Simulation summary

We ran HSE on an aluminum dopant on a lanthanum site (Al(La)) in hexagonal lanthanum sesquioxide (P-3m1) (charge -1, spin 1/2, about Cs symmetry, nucleus: La with 7 O at 2.35 to 2.70 Å, 6.81 Å from the atom with the most spin) (remark: the cell is far too small for this state) and found that its Voronoi spin population of the atom is 0.003 electrons, its d-orbital spin population in the atom's PAW sphere is 0.002 electrons and its f-projected spin magnetization within the atom's PAW sphere is 0.001 electrons. We ran HSE06 ΔSCF on r2SCAN geometries on an O atom (neighbours Ga at 1.85 Å (which has 4 O), Ga at 1.86 Å (4 O), Zn at 2.22 Å (4 O), Zn at 2.24 Å (4 O); 2.52 Å from the defect) at an O vacancy holding one H (charge +1; as H on metal; the missing O was bonded to 1 Ga and 3 Zn; nearest metals Ga at 1.7 Å, Zn at 2.1 Å, Zn at 2.1 Å, Zn at 2.3 Å and Ga at 3.0 Å) in amorphous indium gallium zinc oxide with an atomic ratio of In:Ga:Zn = 1:3:2 (remark: not checked against measurements; a learned potential made the glass; without the cell's charged background, about 0.2 eV higher per unit of positive charge) and found that its O 1s core-level shift (CLS) from the mean O binding energy in the pristine film is 0.63 eV. We ran rev-vdW-DF2 on the reaction Ru(dmbd)(CO)2* → Ru(dmbd)(CO)* + CO* on Ru/Si-terminated CsCl-type RuSi(110) (dmbd: 2,3-dimethylbutadiene) and found that its transition-state Ru–C bond length for the bond being broken is 2.42 Å, its imaginary frequency of the transition state (magnitude, rigid slab) is 105 cm^-1, its net charge on the adsorbate at the saddle point (Bader partitioning) is -0.42 e and its ZPVE correction to the forward barrier height is -0.01 eV. When an In atom (bonded to 6 O at 2.10 to 2.21 Å) in amorphous InGaZnO4 generated with a cooling rate of 270 K/ps (defect-free, quenched sample 4) is calculated with HSE06 on r2SCAN geometries (remark: such values missed their lab check, which had only other elements; a learned potential made the glass), the ¹¹⁵In nuclear quadrupole coupling constant (C_Q) is -156 MHz. When a C atom (bonded to 3 H and O) of intact adsorbed SiMe3(OMe) on bare Ir(111) (coverage 0.98 per nm²) is calculated with r2SCAN on r2SCAN+rVV10 geometries, the Bader atomic charge q(C) in the electronic ground state is 0.42 e, the Bader charge of C with the core hole (hole charge included) is -0.61 e and the Bader electron gain ΔN of the adsorbate in response to core ionization (overestimates the transferred charge) is 0.36. When pentane-2,4-dionate on the Mo(110) surface (1.12 nm² cell, acac: acetylacetonate) is calculated with rev-vdW-DF2 (remark: not checked against measurements), the average formation energy ΔE_form per adsorbed species at 0.9 adsorbates/nm², with gaseous CH4, H2O and H2 as references is 2.21 eV, the average formation energy ΔE_form per adsorbed species at 1.8 adsorbates/nm², with gaseous CH4, H2O and H2 as references is 2.08 eV, the average formation energy ΔE_form per adsorbed species at 2.7 adsorbates/nm², with gaseous CH4, H2O and H2 as references is 2.43 eV and the average formation energy ΔE_form per adsorbed species at 3.6 adsorbates/nm², with gaseous CH4, H2O and H2 as references is 2.88 eV. We ran HSE on B on Si's site next to Si on N's site in beta-Si3N4 (P63/m) (in its lowest form at each charge) (remark: not checked against measurements) and found that its lowest principal value of the elastic dipole tensor for q = +2, E_F = E_VBM (positive = expansive) is -10.8 eV, its intermediate principal component of the defect elastic dipole in charge state +2, Fermi energy at the valence-band maximum, positive for a defect that expands the host is 6.9 eV and its largest principal value of the elastic dipole tensor in charge state +2 with the Fermi level at the VBM (positive for lattice expansion) is 24.5 eV. When Zn(i) diffusion in sapphire (aluminum(III) oxide) (path: the lowest for long-range travel, charge +2) is calculated with r²SCAN (remark: a rival form or path lies close; not checked against measurements), the lowest principal value of the migration dipole tensor, P_saddle − ⟨P_ground⟩ with the ground state averaged over its orientations (positive when it dilates the lattice) is 0.2 eV, the middle eigenvalue of ΔP = P_saddle − ⟨P_ground state⟩, with ⟨ ⟩ the average over orientations (positive for lattice expansion) is 8.9 eV and the largest principal value of the saddle-point elastic dipole tensor relative to the orientationally averaged ground-state dipole tensor (positive for lattice expansion) is 33.2 eV. We ran r²SCAN on an O atom (bonded to 3 In and 1 Zn; 3.18 Å from the defect) at an O vacancy holding two H (charge +2; as one H on metal and a hydroxyl; the missing O was bonded to 1 In and 3 Zn; nearest metals Zn at 1.8 Å, In at 2.0 Å, Zn at 2.4 Å, Zn at 2.4 Å and In at 3.6 Å) in amorphous In-Ga-Zn oxide (In:Ga:Zn = 5:1:6) (remark: not checked against measurements; a learned potential made the glass; includes a lasting rearrangement of the glass; without the cell's charged background, about 0.2 eV higher per unit of positive charge; with the core hole its sign may differ) and found that its ΔE_B(O 1s, initial state) with respect to the pristine-film O average is 0.42 eV and its initial-state O 1s core-level binding energy shift relative to the same atom in the defect-free structure is 0.01 eV. When gaseous Si(CH2SiMe3)Cl3⁻ (doublet, anion of: trichloro(trimethylsilylmethyl)silane) is calculated with ωB97X-D3(BJ), the largest Cl-Si-Cl angle (at the central atom) is 157 degrees. When the reaction [C5HF6O2]* + Hf(NMe2)4 → NMe2* + [C5HF6O2]Hf(NMe2)3* (Hf(NMe2)4 = tetrakis(dimethylamido)hafnium) at a full inhibitor layer of hexafluoroacetylacetone (enol) (bound by Hhfac + OH* → C5HO2F6* + H2O; 2.5 per nm²) on a-HfO2 with a surface OH coverage of 6.7 per nm² (1.19 nm² cell, gas at 10 Pa) is calculated with transition-state theory on optB88-vdW//r2SCAN+rVV10 (remark: not checked against measurements; from a constrained structure, not a true saddle; one patch of a glass that a learned potential made; with estimated vibrations), the log10 k_fwd (k_fwd in s⁻¹, adsorbed reactant) at 250 °C is -25.5. We ran r²SCAN on an H atom (neighbours Ga at 1.67 Å (which has 3 O), In at 2.09 Å (4 O), In at 2.43 Å (5 O); nearest O at 2.52 and 2.60 Å) at an O vacancy holding one H (charge 0; as H on metal; the missing O was bonded to 3 In and 1 Ga; nearest metals In at 2.0 Å, Ga at 2.1 Å, In at 2.2 Å, In at 2.3 Å and Zn at 3.2 Å) in amorphous indium gallium zinc oxide with an atomic ratio of In:Ga:Zn = 3:1:2 (remark: a learned potential made the glass; it may ionize in a larger cell; this form is never the stable one in HSE06) and found that its s-projected atomic spin population (PAW sphere) is 0.026 electrons. When gaseous WOF4 is calculated with PBE0-D3(BJ), the dipole moment of the molecule, μ is 0.40 D, the highest occupied molecular orbital (HOMO) energy is -11.69 eV, the theoretical HOMO-LUMO energy gap is 7.70 eV, the ZPE is 34.0 kJ/mol, the S°_298 is 340 J/(mol K) and the strongest IR band position (harmonic) is 705 cm^-1. When CCCC adsorbate on NiSi2(111), Si-terminated is calculated with RPBE//rev-vdW-DF2 (remark: the same calculation in rev-vdW-DF2 missed its lab check; the surface itself rearranges), the formation energy with CH4(g) and H2(g) as reference states is 9.81 eV. We ran ωB97M-V//ωB97X-D3(BJ) on gaseous ZrCpF (name: (cyclopentadienyl)fluorozirconium) (remark: a ground state's spin is unsure) and found that its energy of the optimised anion relative to the vertically formed anion is -0.02 eV. When an indium dopant on a boron site (In(B)) in BN (boron nitride) (F-43m) (neutral) is calculated with GGA-PBEsol (remark: from a small supercell, whose images affect the defect strongly), the interatomic separation r(In-N) for the 4 N atoms closest to In is 1.90 Å and the radial force constant k_r between In and each of its 4 nearest N neighbours is 26.4 eV/Å². When the gas-phase dissociative ionization e⁻ + SiH2(NEt2)2 → SiH(NEt2)2 + H⁺ + 2 e⁻ is calculated with B2GP-PLYP-D3(BJ)//ωB97X-D3(BJ) (remark: not checked against measurements), the thermodynamic threshold energy at 0 K is 17.43 eV. We ran ωB97M-V//ωB97X-D3(BJ) on the gas-phase reaction e + S(OH) → S⁺ + OH + 2e (remark: not checked against measurements) and found that its thermodynamic threshold energy at 0 K is 13.76 eV. When a two-atom system of uncharged Sr and Mo in free space (lowest electronic state found, spin-unrestricted) is calculated with scalar-relativistic r2SCAN, the spin-squared expectation value ⟨S²⟩ at 2.4 Å is 6.50, the spin-squared expectation value ⟨S²⟩ at 2.6 Å is 6.65, the spin-squared expectation value ⟨S²⟩ at 2.8 Å is 12.03 and the spin-squared expectation value ⟨S²⟩ at 3 Å is 12.03. When an ordered monolayer of the phosphonic acid C8H19O3P (R-PO(OH)2 → RPO3* + H2, R = octyl) on bare Ru(0001) surface (4.54 molecules per nm², 2 per cell) is calculated with rev-vdW-DF2 (remark: not checked against measurements), the monolayer formation energy per molecule from the uncoated substrate and the vapor (negative values favorable) is -2.52 eV, the ΔE_rxn per unit area (vs uncoated surface + gas, negative if exothermic) is -11.4 eV/nm² and the work function of the bare surface is 5.34 eV. When tetragonal (P42/nmc) HfO2 with Ce on 12.5% of the cation sites (clamped to the polar phase's (001) plane at 0% biaxial strain, in its own lowest orientation, one quasi-random Hf28Ce4O64 cell) is calculated with r2SCAN+rVV10 (remark: the tetragonal cell is distorted, and is tetragonal only on average), the cell volume normalised by the number of cation sites is 34.19 Å^3 and the average in-plane stress (positive = tensile, negative = compressive) is 0.0 GPa. When gaseous CoCl2(NH3)⁻ (triplet, in loosely held pieces, anion of: amminedichlorocobalt) is calculated with ωB97X-D3(BJ), the shortest d(Co–Cl) is 2.177 Å and the Co–N interatomic distance is 3.331 Å. We ran PBEsol ΔSCF on HSE06 geometries on a Si atom (bonded to 1 O at 1.67 Å and 3 C at 1.81 to 1.92 Å; 1.8 Å from the defect's centre; 0.8 Å into the 4H-SiC from the interface) at a C dangling bond (backed by three Si) (charge -1; 0.8 Å into the 4H-SiC from the interface) in a stack of SiO2 on 4H-SiC(11-20) (remark: atoms' shifts narrowly missed their lab check; one small model of the interface; the frozen core made Si's shifts 12% too large in test molecules) and found that its Si 2p core-level shift relative to the same atom in the defect-free structure is -0.94 eV, its initial-state Si 2p binding energy shift relative to the same atom in the defect-free structure is -0.89 eV and its screening part of the defect-induced Si 2p core-level shift (same atom, with vs. without the defect) is -0.05 eV. When ZnO:Si (P6₃mc) with [Si] = 5.9×10²⁰ cm⁻³ (1.39% of Zn sites) (periodic array of neutral dopants, at the undoped r2SCAN lattice, no spin-orbit coupling) is calculated with LAK on r2SCAN geometries (remark: the same calculation in HSE06 missed its lab check), the theoretical carrier-induced bandgap shift at matched electron density (undoped host, uniform neutralising background) is -0.009 eV, the optical gap widening in a charged cell of the undoped host with as many extra electrons and a uniform positive background is 1.314 eV, the optical effective mass of the undoped host with the same number of electrons added in a jellium background is 0.469 m0 and the unscreened plasma energy E_p of the undoped host with an equal conduction-electron density on a uniform positive background is 1.86 eV. When the reaction WOCl4(g) + SiH2Cl2(g) → WO(SiHCl2)Cl3(g) + HCl(g) is calculated with ωB97X-D3(BJ), the length of the newly formed W–Si bond in the first product is 2.56 Å, the Mayer's bond order for the new tungsten-silicon bond in the first-listed product is 0.83, the partial atomic charge (Hirshfeld) on W in product 1 is 0.57 e, the H-Cl bond length in the second product (bond formed by the reaction) is 1.28 Å and the second-product Mayer bond order for the newly created H–Cl bond is 0.99. When Al-doped rutile TiO2 with 2 Al replacing Ti and 1 O vacancy per 16 formula units (one quasi-random cell, stress-free, space group Cm, the ideal rutile cell's axes a ≤ b) is calculated with r2SCAN+rVV10 (remark: not checked against measurements), the a-axis lattice constant is 4.560 Å, the b is 4.560 Å, the c-axis length is 2.948 Å, the V/Z is 30.64 Å^3 and the maximum deviation of the cell angles from 90° is 0.9 deg. When a two-atom system of uncharged In and Ta in free space (lowest electronic state found, relative to the separate atoms) is calculated with scalar-relativistic PBE0 (remark: not checked against measurements), the pair potential V(r) at r = 0.9 Å is 426.6 eV and the pair potential V(r) at r = 1 Å is 267.6 eV. When the aqueous conversion of [Co(C3H4N2)(OH)(H2O)4]⁺ (octahedral, quartet, ligand bound by 1 ring N, protonated at ring N) to [Co(C3H3N2)(H2O)5]⁺ (octahedral, quartet, ligand bound by 1 ring N) (balanced by liquid water; ligand, in any protonation state: pyrazole) is calculated with LC-ωPBE-D3(BJ)/SMD//B3LYP-D4 with no outer waters (remark: not checked against measurements), the standard-state Gibbs free energy change (25 °C) is 10.7 kJ/mol. When wurtzite GaN with 12.5% Sc on the cation sublattice (stress-free, one quasi-random Ga42Sc6N48 cell) is calculated with LDA (remark: the same calculation in r2SCAN+rVV10 missed its lab check), the ε_∞ perpendicular to c is 5.86 and the out-of-plane optical dielectric constant (parallel to c) is 6.04. When the reaction Ni(CH2CHCH2)* → Ni* + CH2CHCH2* on Ni-terminated δ-Ni2Si(100) (axes b < a < c) is calculated with optB88-vdW//rev-vdW-DF2 (remark: the same calculation in rev-vdW-DF2 missed its lab check; the saddle has no imaginary mode on a rigid slab), the reaction barrier measured from the adsorbed reactant is 0.20 eV. We ran PBEsol + dilute-defect thermodynamics on Ti5Si3 (pentatitanium trisilicide) (P63/mcm) (0.2 at.% excess Ti) (remark: the same calculation in r2SCAN missed its lab check on diffusion in compounds; a lower path may exist) and found that its effective activation energy for diffusion along c via the Si antisite-vacancy pair at 300 °C (formation + migration) is 9.80 eV. We ran LAK + Landauer transport on the (101)[010] symmetric tilt grain boundary in C11b WSi2 (remark: the same calculation in r2SCAN missed its lab check on pure metals' clean boundaries; sensitive to the cell, as the crystal has few channels) and found that its areal resistance is 3.56 fΩ m², its mean electron reflection probability is 33.3 % and its area-normalised Landauer conductance, G/A is 0.09360 ×10¹⁵ S/m².